Relaxed structures from a DFT study of WCl5 adsorbed on Mo(110), with half a layer of O in threefold hollows (2×1)

They can include metastable forms and reference structures, such as a clean host or a free molecule. Learned potentials proposed many of the starting structures, and made any amorphous part.

A slab (Mo64O8), relaxed in rev-vdW-DF2 with the first 32 atoms held:
72
Lattice="10.9054 0 0 -3.6351 10.2817 0 0 0 29.0377" pbc="T T F"
Mo 0.909 1.286 5.007
Mo 3.635 1.286 5.007
Mo 6.361 1.286 5.007
Mo 9.088 1.286 5.007
Mo 0 3.856 5.007
Mo 2.727 3.856 5.007
Mo 5.453 3.856 5.007
Mo 8.179 3.856 5.007
Mo -0.909 6.426 5.007
Mo 1.817 6.426 5.007
Mo 4.544 6.426 5.007
Mo 7.27 6.426 5.007
Mo -1.817 8.997 5.007
Mo 0.909 8.997 5.007
Mo 3.635 8.997 5.007
Mo 6.361 8.997 5.007
Mo 0 0 7.232
Mo 2.727 0 7.232
Mo 5.453 0 7.232
Mo 8.179 0 7.232
Mo -0.909 2.57 7.232
Mo 1.817 2.57 7.232
Mo 4.544 2.57 7.232
Mo 7.27 2.57 7.232
Mo -1.817 5.141 7.232
Mo 0.909 5.141 7.232
Mo 3.635 5.141 7.232
Mo 6.361 5.141 7.232
Mo -2.727 7.711 7.232
Mo 0 7.711 7.232
Mo 2.727 7.711 7.232
Mo 5.453 7.711 7.232
Mo 3.615 1.3 9.441
Mo 9.067 1.3 9.441
Mo 2.705 3.87 9.441
Mo 8.159 3.871 9.441
Mo 1.796 6.44 9.441
Mo 7.249 6.441 9.441
Mo 0.888 9.011 9.441
Mo 6.34 9.012 9.441
Mo 0.901 1.293 9.496
Mo 6.354 1.293 9.497
Mo -0.008 3.863 9.496
Mo 5.445 3.863 9.496
Mo -0.917 6.434 9.496
Mo 4.536 6.434 9.496
Mo -1.825 9.004 9.496
Mo 3.627 9.004 9.496
Mo 5.338 0.085 11.647
Mo 10.791 0.088 11.646
Mo 4.43 2.656 11.646
Mo 9.883 2.656 11.647
Mo 3.521 5.226 11.646
Mo 8.973 5.229 11.645
Mo 2.611 7.797 11.646
Mo 8.065 7.797 11.646
Mo 1.827 2.548 11.708
Mo 7.28 2.548 11.707
Mo 0.918 5.118 11.708
Mo 6.369 5.118 11.707
Mo 0.009 7.689 11.708
Mo 5.46 7.689 11.707
Mo -0.899 10.259 11.708
Mo 4.552 10.26 11.707
O 1.309 0.921 12.833
O 6.759 0.92 12.833
O 0.398 3.49 12.834
O 5.85 3.49 12.833
O -0.51 6.06 12.833
O 4.94 6.061 12.833
O -1.421 8.63 12.833
O 4.032 8.631 12.833
